BaRh2In (R-3m)
functional: PBEsol
formation energy from the elements: -0.3 eV/atom

orthorhombic MoW5Ta(100) surface (Fmm2), 7.9 Å slab
functional: r2SCAN+SOC
theoretical band-gap energy: 0.0 eV

trigonal Ag2SrTe2(11-20) surface (P-3m1), 13.9 Å slab
functional: r²SCAN
surface energy σ: 0.4 J/m2

orthorhombic Au2RbCsO2 (Immm)
functional: PBEsol
formation energy from the elements: -0.8 eV/atom

trigonal AgYTe2 (P-3m1)
functional: PBEsol
average volume per atom: 27 Å^3/atom

tetragonal PtCo2Ti (P42/mmc), titanium-site scandium, 1 of 8 replaced
functional: PBEsol
N(E) within ~0.4 eV of EF: 0.984 states/eV per atom
spin polarisation in the vicinity of the Fermi level: -44.56 %
M_tot per cell: 13.94 μ_B
max. atomic spin moment ms: 1.068 μ_B

tetragonal GaNa3I4 (I4/mmm), neutral gallium-on-sodium antisite defect (site 1 of 2), 32-atom supercell
functional: r²SCAN
theoretical largest gap near EF: 2.256 eV
theoretical HOMO-LUMO energy gap ΔEHL: 2.256 eV

trigonal Sc2LaNO2(11-20) surface (P-3m1), 4.8 Å slab
functional: r²SCAN
surface energy σ: 2.0 J/m2